Computed values

Formula	System	Method	Remark	Result
Ge (Fd-3m) doped with 0.781 at.% substitutional B (3.4×10²⁰ cm⁻³)	periodically repeated neutral dopants, lattice constants fixed at the undoped r2SCAN values, no SOC, L-point conduction band edge	r2SCAN	the same calculation in HSE06 missed its lab check; the band edge that is followed isn't the host's outermost in this method	calculated host band gap change from the same number of free holes alone (jellium countercharge, no dopant atoms) 0.004 eV
Ge (Fd-3m) with Al on 3.12% of the Ge sites (1.4×10²¹ cm⁻³)	periodic array of neutral dopants, at the undoped r2SCAN lattice, no spin-orbit coupling, conduction band edge taken at L	r2SCAN	the same calculation in HSE06 missed its lab check; the band edge that is followed isn't the host's outermost in this method	calculated host band gap change from the same number of free holes alone (jellium countercharge, no dopant atoms) 0.015 eV
S-site-doped 2H-MoS₂ (P63/mmc) with an atomic ratio P/(S + P) of 1% (3.7×10²⁰ cm⁻³)	layered crystal in bulk form, neutral dopant superlattice, r2SCAN+rVV10 cell parameters of the undoped host, SOC excluded	r²SCAN on r²SCAN+rVV10 geometries	the same calculation in HSE06 missed its lab check	calculated host band gap change from the same number of free holes alone (jellium countercharge, no dopant atoms) 0.004 eV; optical mass of the pristine host at the same hole density with compensating jellium 0.787 m_e; unscreened plasmon energy of the undoped host at matched hole density in a homogeneous neutralizing background 0.804 eV
3C-SiC (F-43m) with P on 1.56% of the C sites (7.6×10²⁰ cm⁻³)	periodic array of neutral dopants, at the undoped r2SCAN lattice, no spin-orbit coupling	LAK on r²SCAN geometries	the same calculation in HSE06 missed its lab check	calculated energy gap change of the dopant-free host with an equal number of excess electrons in a homogeneous neutralizing background -0.025 eV; optical mass m_opt with the donors replaced by host atoms and jellium at the same free-electron count 0.350 m_e; unscreened Drude plasma energy with the dopants replaced by jellium at the same free-electron density 1.72 eV
cubic SiC (3C, F-43m) doped with 7.6×10²⁰ cm⁻³ Te (1.56% of the C sites)	non-SOC calculation, ordered array of neutral impurities, host at its undoped r2SCAN lattice constants	TASK on r²SCAN geometries	the same calculation in HSE06 missed its lab check	calculated energy gap change of the dopant-free host with an equal number of excess electrons in a homogeneous neutralizing background -0.045 eV; optical mass m_opt with the donors replaced by host atoms and jellium at the same free-electron count 0.346 m_e; unscreened Drude plasma energy with the dopants replaced by jellium at the same free-electron density 2.45 eV
4H-SiC (P63mc) doped with arsenic to 1.0×10²¹ cm⁻³ (2.08% of the carbon sites)	neutral dopants periodically arranged on hexagonal sites (4 Si neighbors, symmetry 3m), undoped lattice constants from r2SCAN, SOC omitted	r2SCAN	the same calculation in HSE06 missed its lab check; another form is close in energy, and other methods may prefer it	calculated energy gap change of the dopant-free host with an equal number of excess electrons in a homogeneous neutralizing background -0.009 eV; optical mass m_opt with the donors replaced by host atoms and jellium at the same free-electron count 0.429 m_e; unscreened Drude plasma energy with the dopants replaced by jellium at the same free-electron density 1.80 eV
InGaZnO4 (R3m) with Hf on 11.1% of the In sites (1.4×10²¹ cm⁻³)	crystal with Ga and Zn in separate layers, periodic array of neutral dopants, at the undoped r2SCAN lattice, site symmetry m, no spin-orbit coupling	LAK on r²SCAN geometries	the same calculation in HSE06 missed its lab check; another form is close in energy, and other methods may prefer it	calculated energy gap change of the dopant-free host with an equal number of excess electrons in a homogeneous neutralizing background 0.017 eV; optical band gap widening (undoped host, same electron concentration, jellium background) 1.343 eV; optical mass m_opt with the donors replaced by host atoms and jellium at the same free-electron count 0.465 m_e; unscreened Drude plasma energy with the dopants replaced by jellium at the same free-electron density 2.01 eV
Ge (Fd-3m) doped with 1.85 at.% substitutional P (8.1×10²⁰ cm⁻³)	periodically repeated neutral dopants, lattice constants fixed at the undoped r2SCAN values, no SOC, L-point conduction band edge	LAK on r²SCAN geometries	the same calculation in HSE06 missed its lab check	calculated energy gap change of the dopant-free host with an equal number of excess electrons in a homogeneous neutralizing background -0.008 eV
Sb-doped SiGe (F-43m, 7.3×10²⁰ cm⁻³, 3.12% of Si sites substituted)	ordered alloy, neutral dopants in a periodic supercell, undoped r2SCAN lattice parameters, without SOC	r2SCAN	the same calculation in HSE06 missed its lab check	calculated energy gap change of the dopant-free host with an equal number of excess electrons in a homogeneous neutralizing background -0.008 eV; optical mass m_opt with the donors replaced by host atoms and jellium at the same free-electron count 0.369 m_e; unscreened Drude plasma energy with the dopants replaced by jellium at the same free-electron density 1.65 eV
4H-SiC (P63mc) doped with indium to 1.0×10²¹ cm⁻³ (2.08% of the silicon sites)	neutral dopants periodically arranged on hexagonal sites (4 C neighbors, symmetry 3m), undoped lattice constants from r2SCAN, SOC omitted	TASK on r²SCAN geometries	the same calculation in HSE06 missed its lab check; another form is close in energy, and other methods may prefer it	calculated host band gap change from the same number of free holes alone (jellium countercharge, no dopant atoms) 0.027 eV; optical mass of the pristine host at the same hole density with compensating jellium 1.02 m_e; unscreened plasmon energy of the undoped host at matched hole density in a homogeneous neutralizing background 1.16 eV
Si3Ge (P-4m2) with Ga on 12.5% of the Ge sites (1.5×10²¹ cm⁻³)	ordered alloy, periodic array of neutral dopants, at the undoped r2SCAN lattice, no spin-orbit coupling	TASK on r²SCAN geometries	the same calculation in HSE06 missed its lab check	calculated host band gap change from the same number of free holes alone (jellium countercharge, no dopant atoms) 0.034 eV; optical mass of the pristine host at the same hole density with compensating jellium 0.345 m_e; unscreened plasmon energy of the undoped host at matched hole density in a homogeneous neutralizing background 2.45 eV
GaAs (F-43m) at 6.25% Zn occupancy of the Ga site (1.4×10²¹ Zn atoms per cm³)	non-SOC calculation, ordered array of neutral impurities, host at its undoped r2SCAN lattice constants	HSE06 on r²SCAN geometries	this method missed its lab check	calculated host band gap change from the same number of free holes alone (jellium countercharge, no dopant atoms) -0.024 eV; absorption-edge blueshift for the pristine host with as many holes and a uniform compensating background 0.633 eV; optical mass of the pristine host at the same hole density with compensating jellium 0.429 m_e; unscreened plasmon energy of the undoped host at matched hole density in a homogeneous neutralizing background 2.10 eV
R3m InGaZnO₄ with 25% of the Zn atoms replaced by Ta (3.1×10²¹ cm⁻³)	gallium and zinc occupying different crystal layers, neutral dopant superlattice, r2SCAN cell parameters of the undoped host, site symmetry m (C_s), SOC excluded	HSE06 on r²SCAN geometries	this method missed its lab check; another form is close in energy, and other methods may prefer it	calculated energy gap change of the dopant-free host with an equal number of excess electrons in a homogeneous neutralizing background -0.433 eV; optical band gap widening (undoped host, same electron concentration, jellium background) 2.531 eV; optical mass m_opt with the donors replaced by host atoms and jellium at the same free-electron count 0.707 m_e; unscreened Drude plasma energy with the dopants replaced by jellium at the same free-electron density 3.46 eV
Si (Fd-3m) doped with 1.85 at.% substitutional Bi (9.2×10²⁰ cm⁻³)	non-SOC calculation, ordered array of neutral impurities, host at its undoped r2SCAN lattice constants	LAK on r²SCAN geometries	the same calculation in HSE06 missed its lab check	calculated energy gap change of the dopant-free host with an equal number of excess electrons in a homogeneous neutralizing background -0.005 eV; optical mass m_opt with the donors replaced by host atoms and jellium at the same free-electron count 0.379 m_e; unscreened Drude plasma energy with the dopants replaced by jellium at the same free-electron density 1.83 eV
R3m InGaZnO₄ with 25% of the Zn atoms replaced by Al (3.1×10²¹ cm⁻³)	crystalline, Ga and Zn in distinct layers, ordered neutral dopants, lattice constants fixed at pristine r2SCAN values, SOC neglected	r2SCAN	the same calculation in HSE06 missed its lab check	calculated energy gap change of the dopant-free host with an equal number of excess electrons in a homogeneous neutralizing background -0.003 eV; optical band gap widening (undoped host, same electron concentration, jellium background) 1.999 eV; optical mass m_opt with the donors replaced by host atoms and jellium at the same free-electron count 0.656 m_e; unscreened Drude plasma energy with the dopants replaced by jellium at the same free-electron density 2.54 eV
SiGe (F-43m) with In on 6.25% of the Ge sites (1.5×10²¹ cm⁻³)	ordered alloy, periodic array of neutral dopants, at the undoped r2SCAN lattice, no spin-orbit coupling	HSE06 on r²SCAN geometries	this method missed its lab check	calculated host band gap change from the same number of free holes alone (jellium countercharge, no dopant atoms) 0.002 eV; optical mass of the pristine host at the same hole density with compensating jellium 0.348 m_e; unscreened plasmon energy of the undoped host at matched hole density in a homogeneous neutralizing background 2.41 eV